Simulation summary

We ran HSE06 on r²SCAN+rVV10 geometries on a van der Waals bilayer of MoSSe in AbA BcB registry with the Se sides of its two Se-Mo-S layers facing each other (under -4% biaxial strain, stacking listed bottom to top, anions in uppercase) (remark: not checked against measurements) and found that its splitting of the top two valence bands at K is 27 meV and its mean electrostatic potential at the upper layer's atoms minus the lower's is -19.4 mV.